Calculated properties

| Compound | Space group | Case | Method | Remark | Result | measured |
|---|---|---|---|---|---|---|
| ZnZr6N3 | P21/m | - | DFT (r2SCAN) | - | density 6.80 g/cm³; energy above competing phases 75 meV/atom; cohesive energy 6.23 eV/atom; states at Fermi level 0.44 per eV per atom | - |
| Sn12Ge11TeO48 | #65 | - | B3LYP | - | calculated band gap with spin-orbit coupling 1.93 eV; density 6.47 g/cm³; energy above competing phases 105 meV/atom | - |
| LaCu6Ti8O24 | #200 | - | DFT (r2SCAN) | - | volume 10.3 Å³ per atom | - |
| Nb2B3 | #63 | (151) surface | DFT (r2SCAN) | - | surface energy 2.74 J/m² | - |
| CsY2AsS2 | P-3m1 | - | DFT (r2SCAN) | - | energy of formation -2.03 eV per atom | - |
| Na2Mo6Se3S3 | #11 | - | hybrid DFT (HSE06) | - | calculated band gap 0.00 eV | - |
| Na3In2P3 | #36 | - | r²SCAN+rVV10 | - | net moment 0.00 μB per atom | - |
| Ag2Ga | P-62m | - | DFT (r2SCAN) | - | volume 16.8 Å³ per atom | - |
| In11IrSi12Se36 | #150 | - | HSE06+D3 | - | net moment 0.00 μB per atom | - |
| Zn15GeS16 | #217 | - | DFT (r2SCAN) | - | volume 20.0 Å³ per atom | - |
| KV3S6 | #189 | - | DFT (r2SCAN) | - | shear modulus 21 GPa; Young's modulus 53 GPa | - |
| ZrTi4MoO13 | #12 | - | hybrid DFT (HSE06) | - | calculated least direct gap 3.19 eV | - |
| Ag2MnTeO6 | #74 | - | r²SCAN+U+rVV10 | - | shear modulus 79 GPa; Young's modulus 202 GPa | - |
| 15R-SiC | #160 | (10-11) surface | DFT (r2SCAN) | may be polar | surface energy 3.46 J/m² | SiC (hexagonal, P63mc): mean surface energy 3 J/m² |
| Ca6Au5 | #71 | (123) surface | DFT (r2SCAN) | - | work function 2.88 eV | - |
| Al31Bi2Sb15As16 | P1 | - | HSEsol | - | calculated band gap with spin-orbit coupling 0.58 eV; energy above competing phases 49 meV/atom | - |
| LaMn2Ni3 | #65 | - | DFT (r2SCAN) | - | shear modulus 49 GPa; Young's modulus 128 GPa | - |
| Cu2Mg10Zn13Te24 | Pm | - | DFT (r2SCAN) | - | net moment 0.00 μB per atom | - |
| MgGa2N2 | #166 | - | DFT (r2SCAN) | - | bulk modulus 150 GPa | - |
| C14 ZrAl2 | P63/mmc | - | DFT (r2SCAN) | - | volume 17.6 Å³ per atom | - |
| TcFe2Co | #225 | - | DFT (r2SCAN) | the magnetic order is undecided | net moment 0.00 μB per atom | - |
| sodalite-type ZnSe | - | - | r²SCAN+rVV10 | - | energy of formation -0.65 eV per atom | ZnSe (F-43m): formation enthalpy -164.54 kJ/mol (298 K) |
| SrSnF4 | #129 | - | r²SCAN+rVV10 | - | net moment 0.00 μB per atom | - |
| Pb2HfO4 | P42/mbc | - | DFT (r2SCAN) | - | density 8.64 g/cm³; energy above competing phases 17 meV/atom; cohesive energy 5.66 eV/atom | - |
| GaNb5O12 | #65 | - | DFT (r2SCAN) | the magnetic order is undecided | largest atomic moment 0.35 μB; magnetisation 0.00 T; size of the spin polarisation at Fermi level 0.00 %; lead of parallel spins over the best other order -1 meV per magnetic atom | - |
| Ti5ZnSb2 | #140 | - | r²SCAN+rVV10 | - | density 6.54 g/cm³; energy above competing phases -12 meV/atom; cohesive energy 4.50 eV/atom; states at Fermi level 0.69 per eV per atom | - |
| Hf3Bi2N2 | #166 | - | r²SCAN+D4 | - | density 12.74 g/cm³; energy above competing phases 82 meV/atom; states at Fermi level 0.31 per eV per atom | - |
| Be2SiS4 | #82 | - | r²SCAN+rVV10 | - | net moment 0.00 μB per atom | - |
| Ni3Cu2Pb | #129 | - | DFT (r2SCAN) | - | shear modulus 31 GPa; Young's modulus 83 GPa | - |
| Li18Cd11Sn9AsHS39 | P1 | - | DD-r²SCANH with spin-orbit coupling | - | excess of the least direct gap over the band gap by DD-r2SCANH 0.00 eV | - |
| GeIrSe | #14 | - | DFT (r2SCAN) | - | density 10.50 g/cm³; energy above competing phases -41 meV/atom; cohesive energy 5.01 eV/atom | - |
| Ba2Ni2SnP | #36 | - | DFT (r2SCAN) | - | density 5.79 g/cm³; energy above competing phases 70 meV/atom; cohesive energy 4.06 eV/atom; states at Fermi level 0.42 per eV per atom | - |